DFT results

Compound, Space group, Theory, Gravimetric heat capacity at constant volume (298 K) [J/g·K]
Ga1 In1 O4 Zn1, R3m, DFT (r2SCAN), 0.432
Ge1 Sr4 Te5, I4, r2SCAN+rVV10, 0.230
sarcopside-type Ni3(PO4)2, P21/c, r2SCAN+U, 0.591
H1 La1 O1, P4/nmm, DFT (r2SCAN), 0.328
DyNi(SO4)(OH)3, Pnma, r2SCAN+U, 0.520
N4 Sr1 Zn1 Zr2, Cmcm, DFT (r2SCAN), 0.406
Lu(CH3ON)2(HCO2)3, C2, DFT (r2SCAN), 0.749
Cu1 P3 Sr2 Zn2, P63/mmc, DFT (r2SCAN), 0.402
Mg6CoO8, Fm-3m, r2SCAN+U, 0.810
Ag1 Cr1 O6 Te1, Cc, DFT (r2SCAN), 0.433
O11 Si4 V2, P-1, r2SCAN+U, 0.688
O4 S1 Sn1, P-1, r2SCAN+rVV10, 0.472
Sm3CuSiS7, P63, DFT (r2SCAN), 0.348
O3 Ru1 Sr1, P21/m, DFT (r2SCAN), 0.414
chalcopyrite AgGaTe2, -, r2SCAN+rVV10, 0.223
kotoite-type Cd3(BO3)2, -, DFT (r2SCAN), 0.417
MgF2, Pbcn, DFT (r2SCAN), 0.965
Ag1 S1 Se2 Sr1 Y1, Cmcm, DFT (r2SCAN), 0.302
CsNiPdF5, Imma, r2SCAN+U, 0.439
Ca1 Co1 F6 Zn1, P-31c, r2SCAN+U, 0.698
Cr2 Mg1 O6, Amm2, r2SCAN+U, 0.693
Ba2 C1 Cl2 N2, C2/m, r2SCAN+rVV10, 0.370
Mg4Nb2O9, P-3c1, DFT (r2SCAN), 0.647
At1 Ba1 Ni1 O6, C2, r2SCAN+U, 0.348
As2 Ba1 Mn2, I4/mmm, DFT (r2SCAN), 0.300
Al2 O7 Si1 Sr2, P21, DFT (r2SCAN), 0.563
Ba1 F4 O1 Ru1, Pbcm, DFT (r2SCAN), 0.442
C2 O6 V1, P21/c, r2SCAN+U, 0.762
O22 Si4 Sr4 Ti5, C2/m, DFT (r2SCAN), 0.587
beta-Gd2B4O9, -, DFT (r2SCAN), 0.427
Co1 Mn2 O4 Si1, Cm, r2SCAN+U, 0.584
Y3O3S, R-3, DFT (r2SCAN), 0.421